DFT results

We ran r2SCAN+rVV10 on a bilayer of H-MoSTe (Te-Mo-S from the bottom) on WSe2 with its upper layer shifted 5/12 of the cell's long diagonal from AbA AcA stacking (sites lettered from the bottom, anions in capitals, strained to a common lattice, AbA BaB is at 1/3) (remark: not checked against measurements) and found that its energy difference ΔE with respect to the AbA BaB stacking order is 12.18 meV per unit cell, its interlayer gap Δz between the interfacial atomic planes is 3.519 angstrom and its electrostatic potential of the top vacuum region relative to the bottom one is -1457.3 mV.

We ran optB86b-vdW on a bilayer of MoSSe (S-Mo-Se from the bottom) on MoSSe (Se-Mo-S from the bottom) midway between AbA BaB and AbA CbC stacking (stacking order: bottom → top, anions: uppercase) (remark: not checked against measurements; sensitive to the choice of valence shells) and found that its energy difference ΔE with respect to the AbA BaB stacking order is 17.65 meV per unit cell and its interlayer gap Δz between the interfacial atomic planes is 3.137 angstrom.

When a bilayer of MoSSe (Se-Mo-S from the bottom) on MoSe2 midway between AbA BaB and AbA CbC stacking (stacking notation starts at the bottom, capitals mark anions, common in-plane lattice imposed on the layers) is calculated with DFT (LDA) (remark: not checked against measurements), the energy difference ΔE with respect to the AbA BaB stacking order is 33.60 meV per unit cell, the interlayer gap Δz between the interfacial atomic planes is 3.256 angstrom and the electrostatic potential of the top vacuum region relative to the bottom one is -709.0 mV.

When an antiparallel bilayer of MoSe2 midway between AbA BaB and AbA CbC stacking (stacking order: bottom → top, anions: uppercase) is calculated with DFT (LDA) (remark: not checked against measurements), the energy difference ΔE with respect to the AbA BaB stacking order is 32.53 meV per unit cell and the interlayer gap Δz between the interfacial atomic planes is 3.224 angstrom.

We ran optB86b-vdW on a bilayer of WSSe (S-W-Se from the bottom) on WSe2 midway between AbA BaB and AbA CbC stacking (stacking notation starts at the bottom, capitals mark anions, common in-plane lattice imposed on the layers) (remark: not checked against measurements; sensitive to the choice of valence shells) and found that its energy difference ΔE with respect to the AbA BaB stacking order is 22.19 meV per unit cell and its interlayer gap Δz between the interfacial atomic planes is 3.255 angstrom.

We ran RPA@PBEsol on r2SCAN+rVV10 geometries on a bilayer of WSSe (S-W-Se from the bottom) on MoSSe (Se-Mo-S from the bottom) midway between AbA BaB and AbA CbC stacking (stacking notation starts at the bottom, capitals mark anions, common in-plane lattice imposed on the layers) (remark: not checked against measurements; sensitive to the layer spacing, which this method didn't relax) and found that its energy difference ΔE with respect to the AbA BaB stacking order is 16.33 meV per unit cell.

We ran r2SCAN+rVV10 on a bilayer of WSSe (S-W-Se from the bottom) on WSSe (Se-W-S from the bottom) in AbA AcA stacking (stacking order: bottom → top, anions: uppercase) (remark: not checked against measurements) and found that its energy difference ΔE with respect to the AbA BaB stacking order is 69.95 meV per unit cell and its interlayer gap Δz between the interfacial atomic planes is 3.689 angstrom.

We ran rev-vdW-DF2 on an antiparallel bilayer of WSe2 in AbA CbC stacking (stacking order: bottom → top, anions: uppercase) (remark: not checked against measurements; sensitive to the choice of valence shells) and found that its energy difference ΔE with respect to the AbA BaB stacking order is 26.51 meV per unit cell and its interlayer gap Δz between the interfacial atomic planes is 3.292 angstrom.

We ran HSE06-D3(BJ) on r2SCAN+rVV10 geometries on a bilayer of H-MoSTe (Te-Mo-S from the bottom) on MoSe2 in AbA AcA stacking (stacking notation starts at the bottom, capitals mark anions, common in-plane lattice imposed on the layers) (remark: not checked against measurements; sensitive to the layer spacing, which this method didn't relax) and found that its energy difference ΔE with respect to the AbA BaB stacking order is 149.40 meV per unit cell.

When a bilayer of H-WSTe (S-W-Te from the bottom) on WSe2 in AbA CbC stacking (sites lettered from the bottom, anions in capitals, strained to a common lattice) is calculated with HSE06-D3(BJ) on r2SCAN+rVV10 geometries (remark: not checked against measurements; sensitive to the layer spacing, which this method didn't relax), the energy difference ΔE with respect to the AbA BaB stacking order is 13.17 meV per unit cell.

When an antiparallel bilayer of H-MoTe2 midway between AbA BaB and AbA CbC stacking (sites lettered from the bottom, anions in capitals) is calculated with HSE06-D3(BJ) on r2SCAN+rVV10 geometries (remark: not checked against measurements; sensitive to the layer spacing, which this method didn't relax), the energy difference ΔE with respect to the AbA BaB stacking order is 68.70 meV per unit cell.

We ran DFT (LDA) on an antiparallel bilayer of MoS2 in AbA CbC stacking (stacking order: bottom → top, anions: uppercase) (remark: not checked against measurements) and found that its energy difference ΔE with respect to the AbA BaB stacking order is 26.26 meV per unit cell, its interlayer gap Δz between the interfacial atomic planes is 3.006 angstrom, its interlayer C-mode frequency (rigid-layer approximation) is 17.4 1/cm and its layer-breathing phonon frequency with the layers treated as rigid is 31.4 1/cm.

We ran optB86b-vdW on the WSSe/MoSe₂ heterobilayer with AbA CbC stacking (top layer Se-W-S from the bottom up) (stacking notation starts at the bottom, capitals mark anions, common in-plane lattice imposed on the layers) (remark: not checked against measurements; sensitive to the choice of valence shells) and found that its energy difference ΔE with respect to the AbA BaB stacking order is 26.10 meV per unit cell and its interlayer gap Δz between the interfacial atomic planes is 3.326 angstrom.

We ran optB86b-vdW on an antiparallel bilayer of MoSe2 on WSe2 midway between AbA BaB and AbA CbC stacking (stacking notation starts at the bottom, capitals mark anions, common in-plane lattice imposed on the layers) (remark: not checked against measurements; sensitive to the choice of valence shells) and found that its energy difference ΔE with respect to the AbA BaB stacking order is 25.01 meV per unit cell and its interlayer gap Δz between the interfacial atomic planes is 3.329 angstrom.

When an antiparallel bilayer of WS2 on MoS2 midway between AbA BaB and AbA CbC stacking (stacking notation starts at the bottom, capitals mark anions, common in-plane lattice imposed on the layers) is calculated with rev-vdW-DF2 (remark: not checked against measurements; sensitive to the choice of valence shells), the energy difference ΔE with respect to the AbA BaB stacking order is 21.58 meV per unit cell and the interlayer gap Δz between the interfacial atomic planes is 3.181 angstrom.

When an antiparallel bilayer of H-WTe2 on H-MoTe2 in AbA AcA stacking (stacking notation starts at the bottom, capitals mark anions, common in-plane lattice imposed on the layers) is calculated with optB86b-vdW (remark: not checked against measurements; sensitive to the choice of valence shells), the energy difference ΔE with respect to the AbA BaB stacking order is 100.09 meV per unit cell and the interlayer gap Δz between the interfacial atomic planes is 4.138 angstrom.